First-principles data

As1 In3 S2(001) (space group Immm), 11.9 Å thick film / HSE06 hybrid DFT (remark: doubtful: it includes the strain energy of another functional's geometry) / γ_surf 0.45 J/m²
Ba4 O1 Zn1(001) (space group Cmcm), 10.7 Å thick film / vdW-DF2 (remark: doubtful: it includes the strain energy of another functional's geometry) / γ_surf 0.52 J/m²